Computed values

| compound | theory | remark | adsorption Gibbs free energy ΔG_ads(T, p) at T = 200 °C and p = 10 Pa, harmonic approximation [eV] | adsorption Gibbs free energy ΔG_ads(T, p) at T = 300 °C and p = 10 Pa, harmonic approximation [eV] | adsorption Gibbs free energy ΔG_ads(T, p) at T = 400 °C and p = 10 Pa, harmonic approximation [eV] |
|---|---|---|---|---|---|
| CO adsorbed on Mo(321) | rev-vdW-DF2 | this method missed its lab check on binding energies | -1.07 | -0.84 | -0.60 |